[HSE12+SOC] Ni2AuSn2 in P3m1, (11-20)-oriented surface, 4.3 Å film: electronic DOS in a window of about ±0.2 eV centered on the Fermi energy = 0.405 states/eV per atom
[r²SCAN+D3(BJ)] Pt2Te3 in R-3m, Sb dopant on a Pt site (next to 3 Pt and 3 Te), 1 in 16: electronic DOS in a window of about ±0.4 eV centered on the Fermi energy = 0.357 states/eV per atom
[optB88-vdW] ScRhPtIn in I-4m2, (100) surface, 8.5 Å film: vacuum work function = 4.21 eV
[DFT-r2SCAN] CsCuC2 in P42/mmc, neutral Cu-site vacancy, 32-atom cell: average outward displacement of the defect's nearest neighbors = -0.012 angstrom, maximum change in position of a host atom = 0.116 angstrom
[DFT-HSE06] Ge2Si7C in R3m, neutral Si-site vacancy (site 1 of 7), 30-atom cell: electronic DOS in a window of about ±0.4 eV centered on the Fermi energy = 0.083 states/eV per atom
[PET-OMat-S (machine-learned potential)] zircon-type PrCrO4, (110)-oriented surface, 10.2 Å film: surface energy = 0.61 J/m2
[DFT-PBEsol] RbMgBi in P4/nmm, (100)-oriented surface, 4.9 Å film: calculated Eg^dir = 0.753 eV
[DFT-PBEsol] V3PdCu in I4mm, (110)-oriented surface, 8.5 Å film: surface energy = 2.37 J/m2
[DFT-r2SCAN] BaSr2Cu in R-3m, (11-20)-oriented surface, 4.3 Å film: mean NN distance = 3.364 angstrom, separation of the film's two opposite outermost atomic planes = 2.630 angstrom, shortest interatomic distance d_min = 2.990 angstrom
[DFT-r2SCAN] La2Au3ZnGa4 in P-4m2: electronic DOS in a window of about ±0.4 eV centered on the Fermi energy = 0.423 states/eV per atom
[DFT (LDA)] InPO4 in I-4, (100)-oriented surface, 5.2 Å film: calculated energy gap = 2.90 eV; vs experiment: bulk InPO4 (orthorhombic, Cmcm): band gap = 4.5 eV
[DFT-PBEsol] TiPt5 in Cmmm, (100)-oriented surface, 9.7 Å film: vacuum work function = 5.23 eV